Calculated properties

| compound | symmetry | system | theory | remark | result |
|---|---|---|---|---|---|
| hydroxylated alpha-Al2O3 (0001) carrying 15.3 × 10¹⁴ bridging OH/cm² | - | band of the rock of SiH2 bonded to Cl and O (mixed with the antisymmetric Al-O stretch of O bonded to two Al and Si; one mode per cell) at the reacting site after the step O-H* + SiH2Cl2 → O-SiH2Cl* + HCl, in-plane cell area of 1.4 nm² | rev-vdW-DF2 | not checked against measurements; the product may have lower forms | IR intensity per cell with the field normal to the surface 3.7 km/mol |
| silicon | Fd-3m, cubic | substitutional V on the Si site at the core of a vacancy-type Frank partial, Burgers vector 1/3⟨111⟩, line along ⟨110⟩, fault plane (111), core structure: 5/7 ring, with every atom fourfold, one defect per 15.4 Å of line | dielectric-dependent r2SCAN hybrid on r2SCAN geometries | the same calculation in r2SCAN missed its lab check | Eb to the dislocation (Eb > 0 attractive), EF at midgap, q_core = 0, q_bulk = -1 1.92 eV |
| amorphous In2O3 | - | one H2 molecule, at one cell's lowest site, centred 2.14 Å from the nearest atom of the undisturbed glass, closest contact H to O 1.98 Å | PBE0-D3(BJ) on r2SCAN+rVV10 geometries | not checked against measurements; a learned potential made the glass; for the intact gas, which may also react with the glass | gas insertion energy E_ins (w.r.t. the free gas, negative for binding) 0.54 eV |
| (101)-oriented alpha-cristobalite SiO2 with 4.9 Q3 Si-OH surface sites per nm² | - | band of the torsion of OH bonded to Hf (one mode per cell) at the reacting site before the step Hf-O-H* + InMe3 → Hf-O-InMe2* + CH4 (earlier: HfCl4 binds at O-H and loses Cl as HCl, then H2O replaces the grafted group's Cl with OH, releasing HCl (three times)), in-plane cell area of 1.6 nm² | GGA-PBEsol | such values missed their lab check in r2SCAN+rVV10; less sure, as it couples to atoms that were held | harmonic frequency ω 419 cm-1 |
| SrF2 (111) | - | reaction SrBr* + F* + SiBr4(g) → SrBr2* + SiFBr3(g) at a top Sr atom (originally bonded to 7 F), surface area of 1.29 nm² per cell | ωB97M-V//r2SCAN+rVV10 | not checked against measurements; a state may be metastable | ligand uptake energy (negative = exothermic) -0.73 eV |
| a shorted capacitor of polar (Pca21) Hf0.5Zr0.5O2 (001) between W(110) electrodes | - | 8 cation planes thick, ordered alloy, bcc W strained to fit the film, abrupt single-domain model, polarization counted from cubic fluorite, with Hf in place of all the outermost cations at its top interface, polarized away from the top interface, at the interface that the polarization points toward | r2SCAN+rVV10 | not checked against measurements | interplanar distance from the film's interfacial cation layer to the nearest electrode plane 2.55 angstrom; buckling of the first electrode layer 0.34 angstrom; area-normalized Bader charge of the adjacent half-electrode -0.09 e/nm²; mean Bader charge on the outermost oxygen atoms of the film -1.26 e; maximum height of the film's O atoms above its outermost cation plane 0.90 angstrom |
| reaction Si3H8* → SiH3SiH2* + SiH3* on Si-terminated CoSi2(111) precovered with 0.7 iPr-dad per nm² | - | 1.49 nm² cell, iPr-dad: 1,4-diisopropyl-1,4-diazabutadiene | RPBE//rev-vdW-DF2 | the clean surface's cell may differ in width | ΔETS relative to the clean surface (gas-phase reference for both) 0.11 eV |
| cubic Sc2O3 | Ia-3 | vacancy of Sc, on the Sc site with 6 O neighbours at a mean 2.12 Å, net spin 0 μB at charge +1 and 1 μB at charge 0 | DD-r2SCAN | the spin is unsure; may be a broken-symmetry spin state; the carrier changes its orbital on the way; from an extrapolated curve; such barriers missed their lab check, and real ones can be far lower | classical thermal barrier for hole capture from the 1D configuration-coordinate model, starting charge state 0 0.02 eV |
| ordered GeSe0.25S0.75 | P-1, triclinic | Si on the Se site (Si_Se), atomically ordered alloy | DD-RSH-CAM | not converged with the cell's size; a charge may not be stable | acceptor level (−1/0) above Ev 0.68 eV; acceptor level (−1/0) below Ec 0.90 eV; double acceptor level (−2/−1) above Ev 0.68 eV; double acceptor level (−2/−1) below Ec 0.89 eV |
| Au(111) (clean surface) | - | ordered monolayer of the amine C8H19N (R-NH2 → RNH2*, R = octyl), Γ = 4.58 molecules nm⁻², 1/cell | optB88-vdW on rev-vdW-DF2 geometries | this kind of calculation missed its lab check; such changes were mostly too negative; noisy by about 0.05 eV; without the herringbone reconstruction | work function shift relative to the uncoated surface -2.76 eV |
| amorphous indium-zinc oxide (5:1 In:Zn) | - | O atom (neighbours Zn at 1.89 Å (which has 4 O), In at 2.13 Å (6 O), In at 2.19 Å (6 O), In at 2.23 Å (5 O)), defect-free, melt-quenched sample 5, broadened by 1 eV, energy scale aligned to the experimental peak of ZnO | LAK with a full core hole on r2SCAN geometries | not checked against measurements; a learned potential made the glass | peak absorption cross section at the oxygen K edge (1st peak out of 2) 1.14 Mb; O K-edge XANES peak height (absolute cross section, 2nd of 2 peaks) 0.82 Mb |
| amorphous In-Ga oxide (In:Ga = 1:5) | - | O atom (bonded to 3 Ga at 1.88 to 1.95 Å), defect-free, quenched sample 6 | r2SCAN with semicore states | such values missed their lab check; a learned potential made the glass | oxygen-17 quadrupolar coupling C_Q 6.10 MHz |
| ordered Mg0.75Cd0.25Te | P-43m, cubic | Sb on the Mg site (Sb_Mg), atomically ordered alloy | r2SCAN+rVV10 | - | no. of unpaired e⁻ (charge +2) 1; no. of unpaired e⁻ (charge +1) 0.0; no. of unpaired e⁻ (charge 0) 1; no. of unpaired e⁻ (charge -1) 0.0; Sb local moment for q = +2 (PAW sphere) 0.06 μB; Sb local moment for q = 0 (PAW sphere) 0.30 μB |
| aluminum nitride | - | Ca-Ca pair (Ca_Al–Ca_Al), charge -1, spin 1/2, about Cs symmetry, nucleus: Al with 4 N at 1.84 to 1.89 Å, 1.84 Å from the atom with the most spin, mean of 2 alike | HSE | the isotropic part lacks core polarization | smallest-magnitude principal component of A(²⁷Al) -27.0 MHz; principal ²⁷Al hyperfine coupling of second-largest magnitude -29.5 MHz; largest-magnitude principal value of the ²⁷Al hyperfine tensor -30.3 MHz |
| molybdenum disilicide | I4/mmm, tetragonal | O at a vacancy trap on the Mo sublattice, O at a site neighboring 3 Si | RPBE on rescaled r2SCAN geometries | not checked against measurements | interstitial O–vacancy binding energy without zero-point correction (positive = attractive) 3.09 eV; energy released when the vacancy captures an interstitial O atom (positive if exothermic, with r²SCAN zero-point correction) 3.11 eV |
| zinc telluride | - | P-H pair (P_Te–H_i), charge 0, C3v symmetry, local vibrational mode: the 3rd highest of 7 found about its light atoms, 2-fold degenerate | HSE06 at r2SCAN's lattice | the defect has a further local mode, which wasn't calculated | harmonic frequency calculated in the 64-atom host supercell with one k-point 323 cm-1 |